cubic perovskite strontium zirconate, holes
functional: HSE06 + SOC
highest power factor over relaxation time (300 K): 33 ×10¹⁰ W/(m K² s)
highest power factor over relaxation time (600 K): 66 ×10¹⁰ W/(m K² s)
highest power factor over relaxation time (900 K): 92 ×10¹⁰ W/(m K² s)

spinel cadmium chromium selenide (Fd-3m)
functional: r2SCAN
rms displacement along one axis at 298 K (Cd): 0.103 Å
rms displacement along one axis at 298 K (Cr): 0.085 Å
rms displacement along one axis at 298 K (Se): 0.089 Å

GdCu2O4 (C2/c)
functional: r2SCAN
mean linear thermal expansion (100 K): 2.5 ppm/K
mean linear thermal expansion (200 K): 5.4 ppm/K
mean linear thermal expansion (300 K): 6.9 ppm/K
mean linear thermal expansion (400 K): 7.6 ppm/K
mean linear thermal expansion (500 K): 8.0 ppm/K
mean linear thermal expansion (700 K): 8.4 ppm/K

ScCrN2 (R-3m)
functional: r2SCAN
formation energy: -1.5 eV per atom

BiSiF7 (P21)
functional: r2SCAN
remark: signs depend on the cell's orientation
piezoelectric stress coefficient (e14): 0.00 C/m²
piezoelectric stress coefficient (e16): -0.35 C/m²
piezoelectric stress coefficient (e21): -0.34 C/m²
piezoelectric stress coefficient (e22): -0.61 C/m²
piezoelectric stress coefficient (e23): -0.20 C/m²
piezoelectric stress coefficient (e25): -0.21 C/m²

AgTaTeO6 (P-31c), at 300 K
functional: r2SCAN
cubic forces at classical thermal displacements percent of harmonic: 14
four phonon percent of heat carrying phonons scattering: 16
tunnelling percent of conductivity: 10

BaNd2MnS5 (I4/mcm)
functional: r2SCAN
mean on site force constant (Ba): 46 N/m
mean on site force constant (Nd): 114 N/m
mean on site force constant (Mn): 140 N/m
mean on site force constant (S): 100 N/m

Fe2P-type barium iodide
functional: r2SCAN+rVV10
mean phonon frequency (Ba): 71 cm-1
mean phonon frequency (I): 69 cm-1

Ba3Sc2F12 (P4/mbm), conduction electrons
functional: HSE06 + SOC
remark: The electrons are so heavy that they may hop rather than move in bands, which the calculation assumes
Seebeck coefficient at 600 K (doping 1e+18 per cm³): -779 μV/K
Seebeck coefficient at 600 K (doping 1e+19 per cm³): -580 μV/K
Seebeck coefficient at 600 K (doping 1e+20 per cm³): -383 μV/K
Seebeck coefficient at 600 K (doping 1e+21 per cm³): -190 μV/K

SrTiGeO5 (C2/c)
functional: r2SCAN
remark: has imaginary modes
most imaginary phonon frequency: -105 cm-1
highest phonon frequency: 873 cm-1

stibnite antimony trisulfide, holes
functional: r2SCAN + SOC
Seebeck coefficient at 900 K (doping 1e+18 per cm³): 744 μV/K
Seebeck coefficient at 900 K (doping 1e+19 per cm³): 551 μV/K
Seebeck coefficient at 900 K (doping 1e+20 per cm³): 355 μV/K
Seebeck coefficient at 900 K (doping 1e+21 per cm³): 174 μV/K

ordered Ba0.5Ca0.5O (Pnma)
functional: r2SCAN
static dielectric constant: 17

Y2Pd2O5 (P42/m)
functional: r2SCAN
rms displacement along one axis at 298 K (Y): 0.074 Å
rms displacement along one axis at 298 K (Pd): 0.063 Å
rms displacement along one axis at 298 K (O): 0.080 Å

antifluorite Rb2S (Fm-3m), holes
functional: r2SCAN + SOC
highest power factor over relaxation time (300 K): 29 ×10¹⁰ W/(m K² s)
highest power factor over relaxation time (600 K): 36 ×10¹⁰ W/(m K² s)
highest power factor over relaxation time (900 K): 35 ×10¹⁰ W/(m K² s)

Hg3BeSe4 (I-42m), holes
functional: HSE06 + SOC
Seebeck coefficient at 600 K (doping 1e+18 per cm³): 584 μV/K
Seebeck coefficient at 600 K (doping 1e+19 per cm³): 390 μV/K
Seebeck coefficient at 600 K (doping 1e+20 per cm³): 216 μV/K
Seebeck coefficient at 600 K (doping 1e+21 per cm³): 91 μV/K

β′-lithium nickel phosphate
functional: r2SCAN+U
rms displacement along one axis at 0 K (Li): 0.088 Å
rms displacement along one axis at 0 K (Ni): 0.039 Å
rms displacement along one axis at 0 K (P): 0.038 Å
rms displacement along one axis at 0 K (O): 0.054 Å